When an O atom (of a hydroxyl; neighbours Zn at 1.98 Å (which has 3 O), Zn at 2.06 Å (5 O), In at 2.27 Å (7 O); H at 0.972 Å; 0.97 Å from the defect) at interstitial H (charge -1; as a hydroxyl; nearest metals Zn at 2.4 Å, Zn at 2.5 Å, Zn at 2.5 Å, Zn at 2.5 Å and Zn at 2.6 Å) in amorphous In-Zn oxide (In:Zn = 1:5) is calculated with LAK on r²SCAN geometries (remark: such values missed their lab check; a learned potential made the glass; it may ionize in a larger cell; metals trap two of the electrons, and in HSE06 such forms are almost never as stable as charge +1), the C_Q (e²qQ/h) of ¹⁷O is -7.00 MHz and the asymmetry parameter of the nuclear quadrupole interaction is 0.24.

We ran DFT (r2SCAN) on an O atom (bonded to 2 In and 2 Zn; 2.91 Å from the defect) at an O vacancy holding two H (charge 0; as two H on metals; the missing O was bonded to 3 In; nearest metals In at 2.0 Å, In at 2.4 Å, In at 2.5 Å, In at 2.6 Å and In at 3.1 Å) in In-Ga-Zn oxide (amorphous, 5:1:6 metal atomic ratio) (remark: such values missed their lab check; a learned potential made the glass; includes a lasting rearrangement of the glass) and found that its C_Q (e²qQ/h) of ¹⁷O is 1.22 MHz and its asymmetry parameter of the nuclear quadrupole interaction is 0.89.

When an O atom (bonded to 2 Ga and 1 Zn at 1.83 to 1.96 Å) in In-Ga-Zn oxide (amorphous, 1:1:4 metal atomic ratio) (undefected host, quenched structure no. 2) is calculated with HSE06 on r²SCAN geometries (remark: such values missed their lab check; a learned potential made the glass), the C_Q (e²qQ/h) of ¹⁷O is 4.99 MHz.

When an O atom (bonded to 2 In and 2 Ga; to 1 In and 2 Ga without the defect; 3.27 Å from the defect) at interstitial H (charge -1; as a hydroxyl; nearest metals Zn at 2.3 Å, Ga at 2.5 Å, Ga at 2.5 Å, Zn at 2.6 Å and Zn at 2.8 Å) in In-Ga-Zn oxide (amorphous, 2:1:2 metal atomic ratio) is calculated with LAK on r²SCAN geometries (remark: such values missed their lab check; a learned potential made the glass; metals trap two of the electrons, and in HSE06 such forms are almost never as stable as charge +1), the C_Q (e²qQ/h) of ¹⁷O is 4.24 MHz.

We ran HSE06 on r²SCAN geometries on an O atom (neighbours Zn at 1.96 Å (which has 4 O), In at 2.05 Å (5 O), Zn at 2.09 Å (5 O), Zn at 2.27 Å (4 O); 2.55 Å from the defect) at interstitial H (charge -1; as H on metal; nearest metals Zn at 1.6 Å, Zn at 1.7 Å, Ga at 2.3 Å, Zn at 2.8 Å and In at 3.1 Å) in amorphous In-Ga-Zn oxide (In:Ga:Zn = 1:3:6) (remark: such values missed their lab check; a learned potential made the glass; usually not the lowest form at this charge) and found that its C_Q (e²qQ/h) of ¹⁷O is -3.74 MHz and its asymmetry parameter of the nuclear quadrupole interaction is 0.50.

We ran LAK on r²SCAN geometries on an O atom (bonded to 2 In and 1 Ga; 3.05 Å from the defect) at an O vacancy holding one H (charge -1; as H on metal; the missing O was bonded to 3 In and 1 Zn; nearest metals Zn at 1.9 Å, In at 2.2 Å, In at 2.2 Å, In at 2.8 Å and Zn at 3.5 Å) in In-Ga-Zn oxide (amorphous, 2:1:1 metal atomic ratio) (remark: such values missed their lab check; a learned potential made the glass; it may ionize in a larger cell; metals trap two of the electrons, and in HSE06 such forms are almost never as stable as charge +1) and found that its C_Q (e²qQ/h) of ¹⁷O is 3.85 MHz.

When an O atom (bonded to 2 In, 1 Ga and 1 Zn; 2.77 Å from the defect) at an O vacancy holding one H (charge +1; as H on metal; the missing O was bonded to 1 In, 1 Ga and 2 Zn; nearest metals Ga at 1.8 Å, Zn at 2.0 Å, Zn at 2.4 Å, In at 2.6 Å and Zn at 3.5 Å) in In-Ga-Zn oxide (amorphous, 2:1:3 metal atomic ratio) is calculated with DFT (r2SCAN) (remark: such values missed their lab check; a learned potential made the glass), the C_Q (e²qQ/h) of ¹⁷O is 2.61 MHz and the asymmetry parameter of the nuclear quadrupole interaction is 0.23.

We ran HSE06 on r²SCAN geometries on an O atom (bonded to 1 In, 1 Ga and 2 Zn; 3.69 Å from the defect) at an O vacancy holding one H (charge -1; as H on metal; the missing O was bonded to 1 In, 1 Ga and 2 Zn; nearest metals Ga at 1.5 Å, Zn at 1.9 Å, Zn at 2.6 Å, In at 2.7 Å and Ga at 3.6 Å) in In-Ga-Zn oxide (amorphous, 1:3:2 metal atomic ratio) (remark: such values missed their lab check; a learned potential made the glass; it may ionize in a larger cell; metals trap two of the electrons, and in HSE06 such forms are almost never as stable as charge +1; the sign means little, as η is near 1) and found that its C_Q (e²qQ/h) of ¹⁷O is 3.33 MHz.

When an O atom (bonded to 3 In; to 4 In without the defect; 2.19 Å from the defect) at an O vacancy (charge 0; the missing O was bonded to 3 In; nearest metals In at 1.3 Å, In at 1.9 Å, In at 2.5 Å, In at 3.6 Å and In at 3.6 Å) in In-Ga-Zn oxide (amorphous, 10:1:1 metal atomic ratio) is calculated with HSE06 on r²SCAN geometries (remark: such values missed their lab check; a learned potential made the glass; includes a lasting rearrangement of the glass), the C_Q (e²qQ/h) of ¹⁷O is 5.80 MHz.

We ran DFT (r2SCAN) on an O atom (bonded to 1 In, 1 Ga and 1 Zn; 3.00 Å from the defect) at interstitial H (charge -1; as a hydroxyl; nearest metals Ga at 2.5 Å, Ga at 2.7 Å, In at 2.7 Å, Zn at 2.7 Å and Ga at 2.8 Å) in glassy InGaZnO4 (remark: such values missed their lab check; a learned potential made the glass; it may ionize in a larger cell; metals trap two of the electrons, and in HSE06 such forms are almost never as stable as charge +1; includes a lasting rearrangement of the glass) and found that its C_Q (e²qQ/h) of ¹⁷O is 4.37 MHz and its asymmetry parameter of the nuclear quadrupole interaction is 0.88.

We ran HSE06 on r²SCAN geometries on an O atom (bonded to 1 In and 3 Zn; 3.39 Å from the defect) at an O vacancy (charge 0; the missing O was bonded to 1 Ga and 3 Zn; nearest metals Ga at 1.4 Å, Zn at 1.7 Å, Zn at 2.0 Å, Zn at 2.2 Å and In at 2.9 Å) in In-Ga-Zn oxide (amorphous, 1:1:2 metal atomic ratio) (remark: such values missed their lab check; a learned potential made the glass) and found that its C_Q (e²qQ/h) of ¹⁷O is -2.91 MHz.

When an O atom (bonded to 3 Ga; 3.52 Å from the defect) at an O vacancy holding two H (charge +2; as one H on metal and a hydroxyl; the missing O was bonded to 4 Ga; nearest metals Ga at 1.8 Å, Ga at 2.0 Å, Ga at 2.2 Å, Ga at 2.2 Å and Ga at 3.3 Å) in amorphous In-Ga-O with In:Ga = 1:2 is calculated with DFT (r2SCAN) (remark: such values missed their lab check; a learned potential made the glass), the C_Q (e²qQ/h) of ¹⁷O is 6.86 MHz and the asymmetry parameter of the nuclear quadrupole interaction is 0.25.

We ran LAK on r²SCAN geometries on an O atom (bonded to 4 Zn; 3.96 Å from the defect) at interstitial H (charge -1; as a hydroxyl; nearest metals Zn at 2.4 Å, Zn at 2.6 Å, Zn at 2.7 Å, Zn at 2.7 Å and Zn at 2.9 Å) in amorphous In-Zn-O with In:Zn = 1:1 (remark: such values missed their lab check; a learned potential made the glass; it may ionize in a larger cell; metals trap two of the electrons, and in HSE06 such forms are almost never as stable as charge +1; includes a lasting rearrangement of the glass) and found that its C_Q (e²qQ/h) of ¹⁷O is 0.61 MHz.

When an O atom (bonded to 1 In and 2 Zn at 1.94 to 2.05 Å) in amorphous In-Zn-O with In:Zn = 2:1 (undefected host, quenched structure no. 2) is calculated with r²SCAN with semicore states (remark: such values missed their lab check; a learned potential made the glass), the C_Q (e²qQ/h) of ¹⁷O is -4.95 MHz.

We ran HSE06 on r²SCAN geometries on an O atom (bonded to 1 Ga and 2 Zn at 1.82 to 1.97 Å) in amorphous Ga-Zn-O with Ga:Zn = 2:1 (undefected host, quenched structure no. 1) (remark: such values missed their lab check; a learned potential made the glass; the sign means little, as η is near 1) and found that its C_Q (e²qQ/h) of ¹⁷O is -3.71 MHz.

We ran r²SCAN with semicore states on an O atom (bonded to 2 In and 2 Zn at 1.98 to 2.43 Å) in amorphous In-Ga-Zn oxide (In:Ga:Zn = 3:1:2) (defect-free, quenched sample 6) (remark: such values missed their lab check; a learned potential made the glass) and found that its C_Q (e²qQ/h) of ¹⁷O is 3.82 MHz.

We ran DFT (r2SCAN) on an O atom (bonded to 4 In; 3.05 Å from the defect) at interstitial H (charge -1; as a hydroxyl; nearest metals In at 2.6 Å, In at 2.6 Å, In at 2.8 Å, In at 2.9 Å and In at 3.0 Å) in amorphous In2O3 (remark: such values missed their lab check; a learned potential made the glass; it may ionize in a larger cell; metals trap two of the electrons, and in HSE06 such forms are almost never as stable as charge +1; includes a lasting rearrangement of the glass) and found that its C_Q (e²qQ/h) of ¹⁷O is -1.02 MHz and its asymmetry parameter of the nuclear quadrupole interaction is 0.77.

When an O atom (bonded to 3 In and 1 Ga; 2.52 Å from the defect) at interstitial H (charge +1; as a hydroxyl; nearest metals In at 2.5 Å, In at 2.7 Å, In at 2.7 Å, In at 2.7 Å and Zn at 2.7 Å) in In-Ga-Zn oxide (amorphous, 2:2:1 metal atomic ratio) is calculated with HSE06 on r²SCAN geometries (remark: such values missed their lab check; a learned potential made the glass; includes a lasting rearrangement of the glass; the sign means little, as η is near 1), the C_Q (e²qQ/h) of ¹⁷O is 1.74 MHz.

We ran DFT (r2SCAN) on an O atom (bonded to 2 In and 2 Zn; 2.92 Å from the defect) at interstitial H (charge +1; as a hydroxyl; nearest metals Zn at 2.3 Å, Zn at 2.4 Å, Zn at 2.8 Å, In at 2.9 Å and Zn at 2.9 Å) in amorphous In-Ga-Zn oxide (In:Ga:Zn = 4:2:3) (remark: such values missed their lab check; a learned potential made the glass; the sign means little, as η is near 1) and found that its C_Q (e²qQ/h) of ¹⁷O is -1.24 MHz and its asymmetry parameter of the nuclear quadrupole interaction is 0.96.

We ran r²SCAN with semicore states on an O atom (bonded to 1 Ga and 3 Zn at 1.86 to 2.10 Å) in amorphous Ga-Zn-O with Ga:Zn = 1:2 (undefected host, quenched structure no. 1) (remark: such values missed their lab check; a learned potential made the glass) and found that its C_Q (e²qQ/h) of ¹⁷O is -1.77 MHz.

We ran LAK on r²SCAN geometries on an O atom (bonded to 3 Ga at 1.83 to 1.93 Å) (the higher in coupling of 2 such) in glassy Ga2O3 (undefected host, quenched structure no. 2) (remark: such values missed their lab check; a learned potential made the glass) and found that its C_Q (e²qQ/h) of ¹⁷O is 6.07 MHz.

We ran DFT (r2SCAN) on an O atom (bonded to 2 In and 1 Ga; 3.01 Å from the defect) at an O vacancy (charge 0; the missing O was bonded to 1 In and 2 Ga; nearest metals Ga at 1.6 Å, Ga at 1.7 Å, In at 2.0 Å, Ga at 3.0 Å and Ga at 3.3 Å) in In-Ga-Zn oxide (amorphous, 1:4:1 metal atomic ratio) (remark: such values missed their lab check; a learned potential made the glass) and found that its C_Q (e²qQ/h) of ¹⁷O is 4.33 MHz and its asymmetry parameter of the nuclear quadrupole interaction is 0.58.

When an O atom (bonded to 1 In and 3 Zn; 3.01 Å from the defect) at an O vacancy (charge 0; the missing O was bonded to 1 In and 3 Zn; nearest metals In at 1.7 Å, Zn at 1.8 Å, Zn at 1.9 Å, Zn at 2.3 Å and Zn at 3.4 Å) in amorphous In-Zn-O with In:Zn = 1:3 is calculated with HSE06 on r²SCAN geometries (remark: such values missed their lab check; a learned potential made the glass), the C_Q (e²qQ/h) of ¹⁷O is -2.53 MHz.

We ran LAK on r²SCAN geometries on an O atom (bonded to 1 In, 1 Ga and 2 Zn; 2.99 Å from the defect) at an O vacancy holding one H (charge -1; as H on metal; the missing O was bonded to 3 In and 1 Ga; nearest metals Ga at 1.7 Å, In at 2.4 Å, In at 2.6 Å, In at 2.9 Å and In at 3.4 Å) in In-Ga-Zn oxide (amorphous, 3:1:1 metal atomic ratio) (remark: such values missed their lab check; a learned potential made the glass; it may ionize in a larger cell; metals trap two of the electrons, and in HSE06 such forms are almost never as stable as charge +1; includes a lasting rearrangement of the glass) and found that its C_Q (e²qQ/h) of ¹⁷O is -2.59 MHz.